ligand-dissociation step Al(acac)(CH3)* → Al(acac)* + CH3* over Ru(10-11), acac: acetylacetonate; rev-vdW-DF2 (remark: this method missed its lab check); activation energy from the adsorbed reactant 0.83 eV